A suspended (110)-oriented film, 0.64 nm in thickness, of Nb<sub>3</sub>Al (Pm-3n, no. 223) ([1-10] transport at 300 K, 7 atomic layers, two Nb-terminated surfaces with an as-cut outer Nb–Al interlayer distance of 0.92 Å) was studied in r2SCAN (remark: not checked against measurements), where its Sharvin conductance per unit width equals 4.05 G₀/nm, its ballistic conductance per unit cross-sectional area equals 0.488 ×10¹⁵ S/m², its conductance per unit cross section relative to bulk in the ballistic limit equals 0.487 and its conductivity relative to bulk at the same constant relaxation time equals 0.527.
The carbon-titanium pair (C<sub>Si</sub>–Ti<sub>Si</sub>) in beta-Si<sub>3</sub>N<sub>4</sub> (total magnetization (μB): 0 for q = -2, 1 for q = -3, metastable minimum for q = -3) was studied in HSE06 (remark: the spin is unsure; such energies were too low in their lab check), where its vertical excitation energy from the defect level to the CBM, initial charge state -3 equals 1.49 eV, its vertical optical emission energy, defect to valence band, charge -3 before capture equals 4.27 eV and its vertical excitation energy from the VBM to the defect level, initial charge state -2 equals 5.74 eV.
The nitrogen-nitrogen pair (N<sub>O</sub>–N<sub>O</sub>) in ordered Hf<sub>0.5</sub>Zr<sub>0.5</sub>O<sub>2</sub> (Pc, no. 7) (polar orthorhombic phase, Hf and Zr in alternate (001) planes, charge -1, spin 1/2, on the O site with 2 Hf and 1 Zr at a mean 2.11 Å and the O site with 2 Hf and 2 Zr at a mean 2.19 Å, about C1 symmetry, nucleus: N with 2 Zr at 2.09 to 2.20 Å and 2 Hf at 2.11 to 2.18 Å, part of the defect, 2.84 Å from the atom with the most spin) was studied in r²SCAN on HSE06 geometries (remark: this charge is never the stable one; in a test radical the isotropic part was over 25% off the all-electron value), where its isotropic hyperfine parameter A<sub>iso</sub> of ¹⁴N equals 7.98 MHz and its nitrogen-14 anisotropic hyperfine parameter (A∥ − a)/2 equals 3.95 MHz.
a free-standing (111) slab of cubic (Fm-3m) HfO<sub>2</sub> with 5 cation layers (per face and per 44 Å² cell: 2 O exchanged, each for 2 F) was studied in r²SCAN+rVV10 (remark: not checked against measurements; the film left that phase as it relaxed, and what it became depends on the search), where its surface excess energy per unit area, averaged over the top and bottom surfaces and referenced to the crystal and free HF and H<sub>2</sub>O at 0 K equals -0.448 J m-2, its formation energy relative to bulk monoclinic P21/c and gas-phase HF and H<sub>2</sub>O at 0 K equals 80.0 meV per cation and its magnitude of the vacuum-level step across the film equals 0.00 eV.
Within r²SCAN+rVV10, the reaction SiH(NMe2)3 → SiH(NMe2)2* + NMe2* (dissociative adsorption) on clean a-InGaZnO<sub>4</sub> slab (cell area 1.16 nm²) (remark: includes a rearrangement of the surface; one patch of a glass that a learned potential made) is found to have a ZPE correction to the pre-reaction adsorption energy of 0.04 eV.
The phosphorus-hydrogen pair (P<sub>In</sub>–H<sub>i</sub>) in zinc blende InP (F-43m, no. 216) (charge +1, atom: P with 1 H at 1.43 Å, 3 In at 2.56 Å and 1 P at 3.25 Å, 1.4 Å from the defect) was studied in r²SCAN ΔSCF (remark: such values missed their lab check, which had only other elements; one k-point can split like atoms by about 0.3 eV), where its ΔBE(P 2p) vs. defect-free bulk equals 0.48 eV, its initial-state component of the phosphorus 2p XPS chemical shift, referenced to the defect-free host equals 0.17 eV and its ΔE<sub>B</sub>(P 2p) due to final-state effects (vs. the pristine host) equals 0.31 eV.
Within r2SCAN, an O atom (bonded to 3 In; 2.57 Å from the defect) at interstitial H (charge -1; as a hydroxyl; nearest metals In at 2.6 Å, In at 2.7 Å, In at 3.2 Å, In at 3.2 Å and In at 3.4 Å) in a-InZnO (In:Zn = 1:1) (remark: such values missed their lab check; a learned potential made the glass; it may ionize in a larger cell; metals trap two of the electrons, and in HSE06 such forms are almost never as stable as charge +1) is found to have an oxygen-17 quadrupolar coupling C_Q of 4.95 MHz and a η<sub>Q</sub> of 0.46.
A gallium-for-titanium substitution (Ga<sub>Ti</sub>) in ordered PbZr<sub>0.5</sub>Ti<sub>0.5</sub>O<sub>3</sub> (R3m, no. 160) was studied in r2SCAN, where its d<sub>NN</sub>(Ga–O) at q = +1 equals 1.95 Å, its Ga displacement from the ideal lattice site, charge state +1 equals 0.13 Å, its d<sub>NN</sub>(Ga–O) at q = 0 equals 1.97 Å and its Ga displacement from the ideal lattice site, charge state 0 equals 0.09 Å.
Within PBEsol ΔSCF on r²SCAN+rVV10 geometries, a C atom (bonded to 2 H and 2 C; one of 2 alike) of intact adsorbed tricarbonyl(1,3-cyclohexadiene)ruthenium on O-covered Mo(110) (0.50 ML, threefold sites, 2×1) (adsorption density 0.89 nm⁻²) (remark: not checked against measurements; a bond of the surface opens; the hole is probably overscreened in this small cell; a charge-transfer final state, so the main line may lie higher) is found to have a core-level C 1s binding-energy shift (relative to C bonded to 2 H and 2 C in gaseous Ru(chd)(CO)3, after adding the adsorbate-free surface's work function) of -0.32 eV.
The band of the Ge-O stretch of OH bonded to Ge (one mode per cell) at the reacting site after the step H2O(g) → OH* + H* (at neighbouring atoms of two dimers in one row (bare Ge and bare Ge)) on clean 2×1-reconstructed Si(001) surface (2.4 nm² surface cell) was studied in PBEsol (remark: the product may have lower forms), where its harmonic frequency equals 622 1/cm.
W on Ga's site in wurtzite GaN (P63mc) (charge +1, 2 unpaired electrons, no free-carrier scattering, 1e20 defects/cm³, averaged over directions) was studied in r²SCAN + T-matrix and Boltzmann transport (remark: this method missed its lab check on dopants that give free carriers; leaves out scattering by the defect's spin or reorientation), where its LTC at 300 K with the defect modelled solely by its mass difference ΔM equals 115 W/m-K.
Pt on Al's site in alpha-Al2O3 (R-3c) (charge 0, spin 1/2, about C1 symmetry) was studied in r²SCAN on HSE06 geometries, where its integrated spin density summed over all Al sites equals 0.00 electrons, its integrated spin density summed over all O sites equals 0.39 electrons and its integrated spin density summed over all Pt sites equals 0.61 electrons.